{"formula": "orthorhombic CaGe₂O₅", "xc": "r2SCAN meta-GGA", "highest mode slope [cm-1/GPa]": 7.2, "highest mode Gruneisen parameter": 1.47, "least Gruneisen parameter of modes from 50 cm-1": 0.4, "bulk modulus [GPa]": 162}
{"formula": "hexagonal Rb₃Mo₂Br₉", "sg": "P6₃/mmc", "xc": "r²SCAN+U+rVV10", "highest mode slope [cm-1/GPa]": 7.4, "highest mode Gruneisen parameter": 0.48, "least Gruneisen parameter of modes from 50 cm-1": 0.3, "bulk modulus [GPa]": 16}